Calculated properties

Calculations on La3TaO7 in Cmmm with DFT (r2SCAN) yield an EFG tensor eigenvalue V_zz for Ta of 10.6 ×10²¹ V/m², a η of the EFG at Ta of 0.46, an abs(C_Q) for Ta of 809 MHz and a highest NQR transition frequency for Ta of 170 MHz.